HSE06+SOC run on YCu2ScO2Se2 (P4mm) finished: intrinsic electrical conductivity in the a direction divided by the relaxation time at 900 K = 2.4e-05 ×10¹⁸ per Ω m s, σc/τ (undoped, 900 K) = 1.8e-05 ×10¹⁸ per Ω m s
HSE06+SOC run on beta-mercuric sulfide finished: undoped electrical conductivity over relaxation time at 300 K = 0.0015 ×10¹⁸ per Ω m s, undoped electrical conductivity over relaxation time at 600 K = 0.13 ×10¹⁸ per Ω m s, undoped electrical conductivity over relaxation time at 900 K = 0.68 ×10¹⁸ per Ω m s
HSE06+SOC run on Pb3SnTe4 (Pm-3m) finished: undoped electrical conductivity over relaxation time at 300 K = 2.7 ×10¹⁸ per Ω m s, undoped electrical conductivity over relaxation time at 600 K = 4.2 ×10¹⁸ per Ω m s, undoped electrical conductivity over relaxation time at 900 K = 6.5 ×10¹⁸ per Ω m s
HSE06+SOC run on Ba3 S2 Te1 (P-3m1) finished: intrinsic electrical conductivity in the a direction divided by the relaxation time at 900 K = 2.8e-05 ×10¹⁸ per Ω m s, σc/τ (undoped, 900 K) = 1.9e-05 ×10¹⁸ per Ω m s
r2SCAN+SOC run on Ba2 P1 Sb1 Zn1 (P2_1/m) (remark: The undoped crystal's own electrons and holes change the coefficient by 10 μV/K or more up to 10¹⁸ per cm³ at 600 K and up to 10¹⁹ at 900 K, and the second set's often at heavier doping and lower temperature too. Those values hang on the gap, and on giving electrons and holes the same relaxation time. r2SCAN usually makes a gap too narrow. HSE06 gives these bands a gap of 0.92 eV) finished: largest principal value of the undoped σ/τ tensor at 300 K = 3e-05 ×10¹⁸ per Ω m s, undoped electrical conductivity normalised by relaxation time τ (second principal axis, 300 K) = 8.3e-06 ×10¹⁸ per Ω m s
HSE06+SOC run on Bi4Te3Se3 (R3m) finished: σc/τ (undoped, 600 K) = 0.20 ×10¹⁸ per Ω m s, σc/τ (undoped, 900 K) = 0.50 ×10¹⁸ per Ω m s
HSE06+SOC run on S1 Se2 (P2_1) finished: undoped electrical conductivity over relaxation time at 900 K = 1.9e-05 ×10¹⁸ per Ω m s
HSE06+SOC run on Cu2 Hg1 Se4 Si1 (I-42m) finished: intrinsic electrical conductivity in the a direction divided by the relaxation time at 600 K = 0.00073 ×10¹⁸ per Ω m s, intrinsic electrical conductivity in the a direction divided by the relaxation time at 900 K = 0.026 ×10¹⁸ per Ω m s, σc/τ (undoped, 600 K) = 0.00062 ×10¹⁸ per Ω m s, σc/τ (undoped, 900 K) = 0.021 ×10¹⁸ per Ω m s
HSE06+SOC run on 2H-molybdenum sulfoselenide (P6_3mc) finished: intrinsic electrical conductivity in the a direction divided by the relaxation time at 600 K = 2e-05 ×10¹⁸ per Ω m s, σc/τ (undoped, 600 K) = 1.6e-05 ×10¹⁸ per Ω m s
HSE06+SOC run on Ca3TeSe2 (P-3m1) finished: intrinsic electrical conductivity in the a direction divided by the relaxation time at 900 K = 2.7e-05 ×10¹⁸ per Ω m s, σc/τ (undoped, 900 K) = 1.6e-05 ×10¹⁸ per Ω m s
HSE06+SOC run on CdAl4As4Se (R3m) finished: intrinsic electrical conductivity in the a direction divided by the relaxation time at 900 K = 1.4e-05 ×10¹⁸ per Ω m s, σc/τ (undoped, 900 K) = 6.5e-06 ×10¹⁸ per Ω m s
HSE06+SOC run on Fe1 Ge1 Mn1 Ta1 (F-43m) finished: undoped electrical conductivity over relaxation time at 600 K = 4.4e-05 ×10¹⁸ per Ω m s, undoped electrical conductivity over relaxation time at 900 K = 0.0044 ×10¹⁸ per Ω m s
r2SCAN+SOC run on P2 S6 Sb1 Tl1 (P2_1) finished: undoped electrical conductivity over relaxation time at 900 K = 1.9e-05 ×10¹⁸ per Ω m s
HSE06+SOC run on Ba5P2O2 (Ima2) finished: undoped electrical conductivity over relaxation time at 900 K = 7.4e-05 ×10¹⁸ per Ω m s
r2SCAN+SOC run on Cu2 Hf1 Se3 (C2/m) (remark: The undoped crystal's own electrons and holes change the coefficient by 10 μV/K or more up to 10¹⁸ per cm³ at 600 K and up to 10¹⁹ at 900 K, and the second set's often at heavier doping and lower temperature too. Those values, of which some even have their sign reversed, hang on the gap, and on giving electrons and holes the same relaxation time. r2SCAN usually makes a gap too narrow) finished: electrical conductivity divided by relaxation time (undoped, third-best conducting axis, 300 K) = 6.6e-07 ×10¹⁸ per Ω m s
r2SCAN+SOC run on Ba1 Pd1 Te1 (I4_1md) (remark: The undoped crystal's own electrons and holes change the coefficient by 10 μV/K or more up to 10¹⁸ per cm³ at 600 K and up to 10¹⁹ at 900 K, and the second set's often at heavier doping and lower temperature too. Those values hang on the gap, and on giving electrons and holes the same relaxation time. r2SCAN usually makes a gap too narrow. HSE06 gives these bands a gap of 1.08 eV) finished: intrinsic electrical conductivity in the a direction divided by the relaxation time at 300 K = 1.3e-05 ×10¹⁸ per Ω m s
r2SCAN+SOC run on AgCuAl2O4 (P-6m2) (remark: The undoped crystal's own electrons and holes change the coefficient by 10 μV/K or more up to 10¹⁸ per cm³ at 900 K, and the second set's often at heavier doping and lower temperature too. Those values hang on the gap, and on giving electrons and holes the same relaxation time. r2SCAN usually makes a gap too narrow. HSE06 gives these bands a gap of 2.34 eV) finished: intrinsic electrical conductivity in the a direction divided by the relaxation time at 600 K = 6.5e-05 ×10¹⁸ per Ω m s, σc/τ (undoped, 600 K) = 0.00011 ×10¹⁸ per Ω m s
r2SCAN+SOC run on Mg4 Se3 Te1 (R3m) finished: intrinsic electrical conductivity in the a direction divided by the relaxation time at 900 K = 2e-05 ×10¹⁸ per Ω m s, σc/τ (undoped, 900 K) = 1.4e-05 ×10¹⁸ per Ω m s
HSE06+SOC run on MoTe2 (P-6m2) finished: σc/τ (undoped, 600 K) = 4.9e-05 ×10¹⁸ per Ω m s, σc/τ (undoped, 900 K) = 0.0037 ×10¹⁸ per Ω m s
r2SCAN+SOC run on Ba2 F6 Pd1 (Cmce) (remark: The holes are so heavy that they may hop rather than move in bands, which the calculation assumes) finished: intrinsic σ/τ along b at 900 K = 8.4e-06 ×10¹⁸ per Ω m s, σc/τ (undoped, 900 K) = 8.4e-06 ×10¹⁸ per Ω m s
r2SCAN+SOC run on Bi2 I1 Te1 (R-3m) (remark: The undoped crystal's own electrons and holes change the coefficient by 10 μV/K or more up to 10²⁰ per cm³ at 300 K, up to 10²⁰ at 600 K and up to 10²¹ at 900 K, and the second set's often at heavier doping and lower temperature too. Those values, of which some even have their sign reversed, hang on the overlap, and on giving electrons and holes the same relaxation time. r2SCAN can close a real gap. HSE06 gives these bands no gap) finished: σc/τ (undoped, 300 K) = 1.1 ×10¹⁸ per Ω m s, σc/τ (undoped, 600 K) = 1.6 ×10¹⁸ per Ω m s, σc/τ (undoped, 900 K) = 2.3 ×10¹⁸ per Ω m s
r2SCAN+SOC run on Ba4P2O (Cmce) (remark: The undoped crystal's own electrons and holes change the coefficient by 10 μV/K or more up to 10¹⁸ per cm³ at 900 K, and the second set's often at heavier doping and lower temperature too. Those values hang on the gap, and on giving electrons and holes the same relaxation time. r2SCAN usually makes a gap too narrow. HSE06 gives these bands a gap of 1.58 eV) finished: undoped electrical conductivity over relaxation time at 600 K = 4.8e-05 ×10¹⁸ per Ω m s
HSE06+SOC run on As3 Sr2 Zn2 (C2/m) finished: largest principal value of the undoped σ/τ tensor at 300 K = 1.7e-05 ×10¹⁸ per Ω m s, undoped electrical conductivity normalised by relaxation time τ (second principal axis, 300 K) = 1.1e-05 ×10¹⁸ per Ω m s
HSE06+SOC run on half-Heusler TaCoSn (F-43m) finished: undoped electrical conductivity over relaxation time at 900 K = 0.0029 ×10¹⁸ per Ω m s
HSE06+SOC run on La1 P3 Si1 (P2_1/c) finished: undoped electrical conductivity over relaxation time at 600 K = 4.3e-05 ×10¹⁸ per Ω m s
r2SCAN+SOC run on Ba4MgSi2N6 (Fddd) finished: undoped electrical conductivity over relaxation time at 900 K = 9.6e-05 ×10¹⁸ per Ω m s
HSE06+SOC run on Ca5 F1 P3 (P6_3/mcm) finished: undoped electrical conductivity over relaxation time at 900 K = 0.0021 ×10¹⁸ per Ω m s
HSE06+SOC run on Ca1 Sr2 Te3 (P-3m1) finished: undoped electrical conductivity over relaxation time at 900 K = 1.9e-05 ×10¹⁸ per Ω m s
HSE06+SOC run on Ag1 F1 Sr1 Te1 (P4/nmm) finished: undoped electrical conductivity over relaxation time at 900 K = 2e-05 ×10¹⁸ per Ω m s
r2SCAN+SOC run on PbC12N4H10Cl2 (P-1) finished: largest principal value of the undoped σ/τ tensor at 900 K = 4.2e-05 ×10¹⁸ per Ω m s, undoped electrical conductivity normalised by relaxation time τ (second principal axis, 900 K) = 2.5e-05 ×10¹⁸ per Ω m s, electrical conductivity divided by relaxation time (undoped, third-best conducting axis, 900 K) = 2.3e-05 ×10¹⁸ per Ω m s
HSE06+SOC run on Ag2 O7 Te2 (Imma) (remark: The holes are so heavy that they may hop rather than move in bands, which the calculation assumes) finished: intrinsic electrical conductivity in the a direction divided by the relaxation time at 600 K = 0.026 ×10¹⁸ per Ω m s, intrinsic σ/τ along b at 900 K = 0.43 ×10¹⁸ per Ω m s
HSE06+SOC run on As1 Bi1 S3 (Pnma) finished: intrinsic electrical conductivity in the a direction divided by the relaxation time at 600 K = 3.1e-05 ×10¹⁸ per Ω m s, intrinsic σ/τ along b at 600 K = 9.3e-05 ×10¹⁸ per Ω m s, σc/τ (undoped, 600 K) = 1.7e-05 ×10¹⁸ per Ω m s